| compound | space group | case | theory | computed VBM–CBM gap [eV] |
|---|---|---|---|---|
| SnSb$_{2}$S$_{2}$Te$_{2}$ | No. 160 | uniaxially strained by +0.8% along [1-100] | PBE0-1/3 | 0.43 |